DFT results

r2SCAN+rVV10 run on AuIr4Lu (space group F-43m, No. 216) finished: formation energy = -0.2 eV per atom
SCAN run on Ag2ClCs3 (space group P4/mmm, No. 123) (remark: doubtful: it includes the strain energy of another functional's geometry) finished: formation energy = -0.7 eV per atom
GGA-PBEsol run on La2MgO6Si (space group R-3, No. 148) finished: formation energy = -3.3 eV per atom
r2SCAN+D3(BJ) run on CaSe3Sn2 (space group Immm, No. 71) (remark: doubtful: it includes the strain energy of another functional's geometry) finished: formation energy = -1.0 eV per atom
LDA run on SSnTe (space group P63mc, No. 186) finished: formation energy = -0.2 eV per atom
r²SCAN run on AlInTe2 (space group I4/mcm, No. 140) finished: formation energy = -0.5 eV per atom
TM run on MoNbP3Zr (space group R3, No. 146) (remark: doubtful: it includes the strain energy of another functional's geometry) finished: formation energy = -1.0 eV per atom
SG4 run on MoTaTiW (space group Cmm2, No. 35) finished: formation energy = 0.0 eV per atom
r2SCAN+rVV10 run on PtPdNi4 (space group F-43m) finished: formation energy = 0.0 eV per atom
SCAN run on Pb2Ge3Si3 (space group Amm2) finished: formation energy = 0.3 eV per atom
SevenNet-0 (machine-learned potential) run on GaNiZn (space group Pmmm, No. 47) finished: formation energy = -0.3 eV per atom
GGA-PBEsol run on Ba2MgCl6 (space group P-62m) finished: formation energy = -2.3 eV per atom